First-principles data

FeGeO2 [Cm]
functional: r2SCAN+rVV10
average distance from the Fe site to its 4 nearest neighbors: 2.053 Å